{"formula": "LiZnSb(211)", "sg": "#216", "xc": "DFT-r2SCAN", "γ_surf [J m-2]": 0.55}
{"formula": "Ga4GeSb2Te(102)", "sg": "#121", "xc": "r²SCAN+rVV10", "γ_surf [J m-2]": 0.72}
{"formula": "Ti2W2C3(101)", "sg": "#12", "xc": "DFT-r2SCAN", "γ_surf [J m-2]": 2.28}
{"formula": "ZnAu2F8", "sg": "P21/c", "case": "(001) surface", "xc": "r²SCAN+rVV10", "γ_surf [J m-2]": 0.58}
{"formula": "Zr2HgIn3(151)", "sg": "#65", "xc": "DFT-r2SCAN", "γ_surf [J m-2]": 1.15}
{"formula": "WCo(11-20)", "sg": "#194", "case": "non-spin-polarized", "xc": "DFT-PBEsol", "γ_surf [J m-2]": 3.53}
{"formula": "SrCu6Si2(112)", "sg": "#123", "xc": "DFT-r2SCAN", "γ_surf [J m-2]": 1.29}
{"formula": "Cu2InTe3", "sg": "Cc", "case": "(110) surface", "xc": "r²SCAN+rVV10", "γ_surf [J m-2]": 0.50}
{"formula": "Ta7Mo5(106)", "sg": "#123", "xc": "DFT-r2SCAN", "γ_surf [J m-2]": 2.82}
{"formula": "Na7Sr8Mn8AgH48", "sg": "Cm", "case": "(100) surface", "xc": "DFT-r2SCAN", "remark": "may be polar", "γ_surf [J m-2]": 0.41}
{"formula": "GdCo2Ni2B(221)", "sg": "#65", "xc": "DFT-r2SCAN", "γ_surf [J m-2]": 2.08}
{"formula": "Pd3S8(11-23)", "sg": "#148", "xc": "RPBE", "γ_surf [J m-2]": 0.12}
{"formula": "LaFeTeO6(10-13)", "sg": "#163", "xc": "r²SCAN+U", "remark": "perhaps lowered by a distortion", "γ_surf [J m-2]": 1.13}
{"formula": "BeAlB(331)", "sg": "#216", "xc": "DFT-r2SCAN", "γ_surf [J m-2]": 1.87}
{"formula": "chalcopyrite CuGaSe2", "sg": "I-42d", "case": "(102) surface", "xc": "DFT-r2SCAN", "γ_surf [J m-2]": 0.48}
{"formula": "CoIr2Te6", "sg": "C2/m", "case": "(20-1) surface", "xc": "DFT-r2SCAN", "γ_surf [J m-2]": 0.44}
{"formula": "ZrFe4Al", "sg": "F-43m", "case": "(211) surface", "xc": "DFT-r2SCAN", "γ_surf [J m-2]": 2.22}
{"formula": "Na2MgBr2Cl2(101)", "sg": "#55", "xc": "r²SCAN+rVV10", "γ_surf [J m-2]": 0.27}
{"formula": "Zn16SnSi16Sb31", "sg": "C2", "case": "(001) surface", "xc": "DFT-r2SCAN", "γ_surf [J m-2]": 0.70}
{"formula": "InSb2Se(201)", "sg": "#123", "xc": "DFT-PBEsol", "γ_surf [J m-2]": 0.36}
{"formula": "Cs3FeO3", "sg": "P21/c", "case": "(10-1) surface", "xc": "DFT-r2SCAN", "remark": "perhaps lowered by a distortion", "γ_surf [J m-2]": 0.35}
{"formula": "In2V2O7", "sg": "Fd-3m", "case": "(210) surface", "xc": "r²SCAN+U+rVV10", "γ_surf [J m-2]": 1.34}
{"formula": "Zr3Co8Al(01-18)", "sg": "#160", "xc": "DFT-r2SCAN", "γ_surf [J m-2]": 2.38}
{"formula": "Nd2MgZrO6(010)", "sg": "#14", "xc": "DFT-r2SCAN", "γ_surf [J m-2]": 1.38}